Computed values

| crystal | space group | case | functional | result |
|---|---|---|---|---|
| Y4CaSrO8 | F-43m, cubic | (001)-plane biaxial strain: -2.4%, cell clamped out of plane | PBEsol | calculated lowest direct band-gap energy E_dir 4.288 eV |
| Ga2SeTe2 | Imm2, orthorhombic | +2.25% uniaxial strain parallel to [100] | HSE06 | electron band mass 0.16 m0 |